At the DFT (r2SCAN) level, an Os_Si center in α-quartz silicon dioxide (total magnetization (μB): 0 for q = 0, 1 for q = -1, metastable minimum for q = -1) (remark: the spin is unsure; a lower electronic state was found; the carrier changes its orbital on the way; a real capture probably passes through an excited state; from an extrapolated curve; such barriers missed their lab check, and real ones can be far lower) shows a classical activation energy for electron capture at charge 0, from the CC diagram of 0.05 eV and a classical barrier for hole capture at charge state -1 (configuration-coordinate diagram) of 1.09 eV. According to DD-r²SCAN, Ag on Hf's site in monoclinic HfO2 in P21/c (net spin 0 μB at charge -1 and 1 μB at charge -2) (remark: such barriers missed their lab check, and real ones can be far lower) has a classical activation energy for electron capture at charge -1, from the CC diagram of 1.96 eV and a Marcus barrier for electron capture in charge state -1 of 1.72 eV. According to hybrid DFT (HSE06), an Y_Si center in beta-silicon nitride (overall spin moment 2 μB when the defect charge is +1, 1 μB when it is 0) (remark: it has rearranged away from the named sites; such barriers missed their lab check, and real ones can be far lower) has a classical barrier for hole capture at charge state 0 (configuration-coordinate diagram) of 0.05 eV and a Marcus barrier for hole capture in charge state 0 of 0.06 eV. According to DFT (r2SCAN), a vacancy of O next to a vacancy of O in beta-Ga2O3 in C2/m (on the O site with 3 Ga neighbours at a mean 1.91 Å and the O site with 4 Ga neighbours at a mean 2.01 Å, net spin 1 μB at charge +3 and 0 μB at charge +2, in a metastable form at charge +2) (remark: one charge is never the lowest (negative U); the pair isn't bound at some charges; the host also self-traps holes; such barriers missed their lab check, and real ones can be far lower) has a classical barrier for hole capture at charge state +2 (configuration-coordinate diagram) of 0.04 eV and a Marcus barrier for hole capture in charge state +2 of 0.04 eV. At the DD-r²SCAN level, a Re_Ga center in wurtzite gallium(III) nitride (overall spin moment 0 μB when the defect charge is +4, 1 μB when it is +3) (remark: an unsure charge correction; such barriers missed their lab check, and real ones can be far lower) shows a classical barrier for hole capture at charge state +3 (configuration-coordinate diagram) of 0.03 eV and a Marcus barrier for hole capture in charge state +3 of 0.03 eV. At the hybrid DFT (HSE06) level, a Se_O center in IGZO in P2/m (ordered cation arrangement, O site bonded to 1 Ga and 3 In at 2.15 Å on average, net magnetization 0 μB (q = +4), 1 μB (q = +3)) (remark: it has rearranged away from the named sites; one charge is never the lowest (negative U); an unsure charge correction; from an extrapolated curve; such barriers missed their lab check, and real ones can be far lower) shows a classical activation energy for electron capture at charge +4, from the CC diagram of 0.01 eV, a Marcus barrier for electron capture in charge state +4 of 0.03 eV and a Marcus barrier for hole capture in charge state +3 of 0.00 eV. At the HISS level, a Va_La center in hexagonal lanthana in P-3m1 (total magnetization (μB): 1 for q = 0, 0 for q = -1, metastable minimum for q = 0) (remark: the same atoms are lower as another defect; the host also self-traps holes; from an extrapolated curve; such barriers missed their lab check, and real ones can be far lower) shows a classical barrier for hole capture at charge state -1 (configuration-coordinate diagram) of 0.00 eV. According to hybrid DFT (HSE06), an Al_Si center in zircon-type hafnium orthosilicate (overall spin moment 2 μB when the defect charge is +1, 1 μB when it is 0) (remark: the same atoms are lower as another defect; from an extrapolated curve; such barriers missed their lab check, and real ones can be far lower) has a classical barrier for hole capture at charge state 0 (configuration-coordinate diagram) of 0.16 eV and a Marcus barrier for hole capture in charge state 0 of 0.15 eV. According to HISS, a vacancy of O in HfZrO4 in Pc (on the O site with 2 Hf + 2 Zr neighbours at a mean 2.19 Å, net spin 1 μB at charge +1 and 0 μB at charge 0, in a metastable form at charge +1) (remark: such barriers missed their lab check, and real ones can be far lower) has a classical activation energy for electron capture at charge +1, from the CC diagram of 0.26 eV and a Marcus barrier for electron capture in charge state +1 of 0.22 eV. According to DFT (r2SCAN), B on Si's site next to a vacancy of Si in diamond cubic Si in Fd-3m (net spin 1 μB at charge 0 and 2 μB at charge -1) (remark: the spin is unsure; the carrier changes its orbital on the way; from an extrapolated curve; such barriers missed their lab check, and real ones can be far lower) has a classical activation energy for electron capture at charge 0, from the CC diagram of 0.01 eV and a classical barrier for hole capture at charge state -1 (configuration-coordinate diagram) of 0.35 eV. At the hybrid DFT (HSE06) level, interstitial Mo in 4H-SiC in P63mc (net spin 2 μB at charge +2 and 1 μB at charge +1) (remark: the spin is unsure; the carrier changes its orbital on the way; from an extrapolated curve; such barriers missed their lab check, and real ones can be far lower) shows a classical barrier for hole capture at charge state +1 (configuration-coordinate diagram) of 0.28 eV. According to DFT (r2SCAN), a Si_Zr center in monoclinic zirconium dioxide (overall spin moment 1 μB when the defect charge is -1, 0 μB when it is -2) (remark: a lower electronic state was found; one charge would lose its carrier to a band; such barriers missed their lab check, and real ones can be far lower) has a classical activation energy for electron capture at charge -1, from the CC diagram of 0.23 eV and a Marcus barrier for electron capture in charge state -1 of 0.22 eV. According to HISS, a Fe_Al center in α-aluminum oxide in R-3c (overall spin moment 3 μB when the defect charge is +2, 2 μB when it is +1) (remark: such barriers missed their lab check, and real ones can be far lower) has a classical barrier for hole capture at charge state +1 (configuration-coordinate diagram) of 0.02 eV and a Marcus barrier for hole capture in charge state +1 of 0.02 eV. According to DD-r²SCAN, interstitial F in zinc-blende SiGe in F-43m (an ordered alloy, net spin 0 μB at charge +1 and 1 μB at charge 0) (remark: the same atoms are lower as another defect; one charge is never the lowest (negative U); from an extrapolated curve; such barriers missed their lab check, and real ones can be far lower) has a classical activation energy for electron capture at charge +1, from the CC diagram of 0.06 eV. According to HISS, a vacancy of O in wurtzite ZnO in P63mc (net spin 0 μB at charge +2 and 1 μB at charge +1) (remark: one charge is never the lowest (negative U); from an extrapolated curve; such barriers missed their lab check, and real ones can be far lower) has a classical activation energy for electron capture at charge +2, from the CC diagram of 0.00 eV, a Marcus barrier for electron capture in charge state +2 of 0.01 eV and a Marcus barrier for hole capture in charge state +1 of 0.41 eV.